DFT results

Compound & Symmetry & Method & net spin moment [μB/atom] \\
\hline
tetragonal BeMgSe$_{2}$ & P$\bar{4}$m2 & r2SCAN+rVV10 & 0.00 \\
rhombohedral TaHgHS$_{2}$ & R3m & r2SCAN+rVV10 & 0.00 \\
CsAsP2O7 & C2 & DFT-r2SCAN & 0.00 \\
trigonal ZrBeSe & P$\bar{3}$m1 & DFT-PBEsol & 0.00 \\